DFT results

r2SCAN+rVV10 gives the reaction Si-O + H2S → Si-SH + H-O of one molecule with one Si-O bond in amorphous SiO2 (at one 1.62 Å bond picked as typical, with the attacked Si bonded to 4 O, and the leaving O to 2 Si at an angle of 142° to the bond, with the molecule beside it, before it reacts) (remark: a learned potential made the glass) a net Bader charge of the silicon atom under attack of 3.25 e, a QTAIM charge of the leaving O atom of -1.64 e, a net atomic charge of the molecule's S from Bader analysis of 0.07 e and a Bader charge q(H) of the transferred atom of -0.02 e.
B2GP-PLYP-D3(BJ)//ωB97X-D3(BJ) predicts that the gas-phase dissociative ionization e⁻ + InPhCl2 → InPhCl⁺ + Cl + 2 e⁻ (remark: not checked against measurements) has a thermodynamic threshold (T = 0 K) of 10.66 eV.
r2SCAN-D4//ωB97X-D3(BJ) predicts that the exchange reaction MoF$_6$(g) + Si$_2$H$_6$(g) → MoHF$_5$(g) + SiH$_3$SiH$_2$F(g) (remark: not checked against measurements) has a Δ‡H at 298 K (singlet PES, referenced to separated reactants) of 87.6 kJ/mol.
optB88-vdW//r2SCAN+rVV10 gives the reaction Ru(EtCp)2 → C14H17Ru* + H* (by C-H scission; Ru(EtCp)2 = bis(ethylcyclopentadienyl)ruthenium) at a full inhibitor layer of acetylacetone (enol) (bound by Hacac → C5H7O2* + ½ H2; 3.3 per nm²), less one molecule per cell, on bare Mo(110) (1.54 nm² cell) (remark: not checked against measurements; an unconfirmed saddle) a TS energy relative to separated reactants of 0.79 eV, an activation barrier relative to the adsorbed state of 1.77 eV and a ΔE‡ shift of the TS level by the inhibitor (inhibited − uninhibited, best site on each) of 3.27 eV.
DD-RSH-CAM predicts that interstitial lithium in dysprosia [Ia-3] (remark: this charge state isn't settled) has a shortest Li–O bond length, q = -1 of 1.80 angstrom.
ωB97M-V//r2SCAN+rVV10 gives the reaction Mo(CO)6 → Mo(CO)5* + CO at a full inhibitor layer of butyltrihydroxysilane (bound by Si(nBu)(OH)3 + OH* → SiC4H11O3* + H2O; 3.6 per nm²), less one molecule per cell, on amorphous Al$_2$O$_3$ film surface with an areal OH density of 7.2/nm² (1.11 nm² cell) (remark: not checked against measurements; one patch of a glass that a learned potential made; the slab has a lower form) a TS energy relative to separated reactants of 1.54 eV, an activation barrier relative to the adsorbed state of 2.35 eV, a ΔE$_r$ for forming the adsorbed products from the non-interacting reactants of 1.49 eV and a ΔE, separated reactants → separated products of 0.84 eV.
HSE06 hybrid DFT predicts that a defect pair of interstitial oxygen and a carbon interstitial in 4H-silicon carbide (4H polytype, charge -1, spin 1/2, about Cs symmetry, nucleus: C with 4 Si at 1.84 to 1.91 Å, 2.74 Å from the atom with the most spin, mean of 2 alike) has a smallest-magnitude principal component of the carbon-13 HFC tensor of 27.7 MHz, a ¹³C hyperfine principal value A$_2$ (intermediate in magnitude) of 27.7 MHz, a ¹³C hyperfine tensor eigenvalue with the largest absolute value of 35.7 MHz and a core spin-polarisation contribution to the ¹³C Fermi contact term of -1.89 MHz.
r2SCAN+rVV10 predicts that InP(110) (initially clean) + 6.1 HCl(ads) per nm² (1.47 nm² cell) (remark: a rebuilt layer, which a real surface needn't reach) has a broken back-bond count per simulation cell of 4.
HSE06-D3(BJ)//r2SCAN+rVV10 predicts that the reaction Zn* + F* + SiH4(g) → ZnH* + SiH3F(g) at a top Zn atom (originally bonded to 5 F) on (110) ZnF$_2$ (1.65 nm² cell) (remark: not checked against measurements; a state may be metastable) has a ligand uptake energy (negative = exothermic) of 0.15 eV.
r2SCAN+rVV10 gives the reaction GeH4(g) → GeH3* + H* (dissociative adsorption) at the two atoms of one dimer (bare Ge and bare Ge) on otherwise H-passivated Ge(001)-2×1 surface (2.56 nm² cell) a transition-state interatomic distance of the Ge–Ge bond made in the reaction of 2.97 angstrom, a R(H-Ge) in the transition-state geometry, new bond of 1.68 angstrom, a TS bond length of the Ge–H bond that is cleaved of 1.81 angstrom and a lower bound on the imaginary frequency of the transition state of 291 cm⁻¹.
r2SCAN meta-GGA predicts that the Σ33 (441)[1-10] symmetric tilt grain boundary in fcc Rh (remark: this method missed its lab check; a lower structure may exist; may depend on the cell's size) has an E$_{GB}$ of 1.396 J m⁻² and a ΔV/A of 0.23 angstrom.
r2SCAN+rVV10 gives the reaction Si-H + CH3OH → Si-OCH3 + H2 of one molecule with one Si-H bond in hydrogenated amorphous silicon carbonitride (a-SiCN:H, 39 at.% H, Si$_{36}$N$_{22}$C$_{28}$H$_{54}$ cell) (at one 1.49 Å bond picked as typical, with the attacked Si bonded to 2 H and 2 C, and the leaving H to 1 Si) (remark: the glass is a bond-switching model) a calculated HOMO–LUMO gap at Γ of the initial molecule-free cell of 3.89 eV, a calculated HOMO–LUMO gap of the reactant-complex cell at Γ of 3.90 eV, a calculated gamma-point energy gap of the simulation cell at the TS geometry of 3.87 eV and a calculated band gap E$_g$ of the simulation cell (Γ point, product) of 3.88 eV.
DFT (PBEsol) predicts that the (201) twin grain boundary in MnP-structure NiSi (remark: not checked against measurements) has an interfacial work of separation of 3.97 J m⁻².
r2SCAN+rVV10 predicts that polar orthorhombic (Pca21) HfO2 with Gd on 3.12% of the cation sites and F on 1.56% of the anion sites (stress-free, one quasi-random Hf31GdO63F cell) (remark: not checked against measurements) has a mean high-frequency relative permittivity of 4.69.
RPBE//rev-vdW-DF2 gives CH$_3$CCH* → CH$_2$CCH* + H* on the Si-terminated CoSi$_2$(111) surface (remark: not checked against measurements) a reaction energy E$_{rxn}$, non-interacting separate adsorbates of 0.72 eV.
rev-vdW-DF2 predicts that the decomposition of surface-bound CHNH to surface-bound HCN and hydrogen adatom on Co(0001) (remark: not checked against measurements) has a reaction energy E$_{rxn}$, non-interacting separate adsorbates of -0.36 eV.
HSE06 on r2SCAN geometries gives a Ga atom (bonded to 4 O; 2.06 Å from the defect) at an O vacancy holding one H (charge +1; as H on metal; the missing O was bonded to 2 Ga and 1 Zn; nearest metals Ga at 1.8 Å, Ga at 2.1 Å, Zn at 2.7 Å, In at 3.6 Å and In at 3.9 Å) in amorphous InGaZnO$_4$ with a low mass density of 5.24 g cm⁻³ (remark: such values missed their lab check; a learned potential made the glass) a nuclear quadrupole coupling constant C_Q of ⁷¹Ga of 50.0 MHz.
RPBE on rescaled r2SCAN geometries gives a free-standing 1.13 nm thick (111) film of PtAl [P213] (16 atomic layers, unlike faces with the top one Pt-terminated and cut 0.87 Å above the next Al layer) (remark: not checked against measurements) a per-atom excess energy E$_{exc}$ vs. bulk (0 K) of 0.274 eV per atom and a surface excess energy based on nominal area at 0 K of 1.66 J m⁻².
DFT-LDA gives ZrO$_2$:Sc (Pca2₁, 6.25% cation-site substitution, 1.56% of O sites vacant for charge balance) ((111) film at -1% biaxial strain, one quasi-random Zr30Sc2O63 cell, uniform polarization reversal with the polar and spacer layers swapping roles) (remark: not checked against measurements) a transition-state energy for polarization switching, relative to the initial polar state of 35.4 meV per formula unit, an energy of the polarization-reversed state with respect to the starting state, for a fixed dopant arrangement of 17.3 meV per formula unit and a P$_{sp}$ (half the switching charge along c) of 54.0 μC/cm2.
r2SCAN+rVV10 gives HCl adsorbed on bare W-terminated WC(0001) (coverage 1.14 per nm², reacted: split into Cl (on W) and H (on W), 1 Cl-H bond opened) (remark: this method missed its lab check; other products may be lower) a reactive adsorption energy from the gas (negative if exothermic) of -3.50 eV.
HSE06 hybrid DFT gives interstitial molybdenum in ceria (cerium dioxide) (remark: a lower state may be missing; less sure for a partly filled d or f shell; r2SCAN misplaces the host's 4f levels; an unsure finite-size correction; the host's gap may be too narrow; this method missed its lab check) a transition level (+6/+4) above E$_v$ of 1.41 eV and a transition level (+6/+4) below E$_c$ of 2.22 eV.
ωB97M-V//r2SCAN+rVV10 gives acetylacetone (enol) adsorbed on hydroxylated monoclinic HfO2(-111), with 2.3 terminal OH, 2.3 bridging OH and 2.3 H2O per nm² (coverage 0.76 per nm², intact) (remark: not checked against measurements; at best metastable, as a reacted form is lower in r2SCAN+rVV10) an adsorbate binding energy E$_b$ (more negative = stronger binding) of -1.31 eV.
DD-r2SCAN gives osmium incorporated on the aluminum sublattice in aluminum nitride (in its lowest form at each charge) (remark: not checked against measurements) a lowest principal elastic dipole moment at charge 0 (positive sign: defect expands the lattice) of -0.2 eV, a middle principal value of the elastic dipole tensor P$_{ij}$ at q = 0 (positive = expands the crystal) of 7.6 eV and a maximum eigenvalue of the elastic dipole tensor P$_{ij}$ for q = 0 (positive = expansive) of 13.4 eV.
HSE06 hybrid DFT predicts that erbium incorporated on the zinc sublattice in zinc oxide (with the pure elements as reservoirs) (remark: the guest's 4f shell is frozen; not checked against measurements) has a formation energy (E$_F$ = E$_g$/2) of -4.71 eV, a defect charge state q (E$_F$ at midgap) of 1 e and a defect formation energy at the valence band maximum (q = +1) of -5.98 eV.